{"compound": "Pb2Sm2O7", "space_group": "Fd-3m", "system": "element: Sm", "method": "r2SCAN, harmonic", "1D u_rms(Sm) at 298 K (r2SCAN) [Å]": 0.072}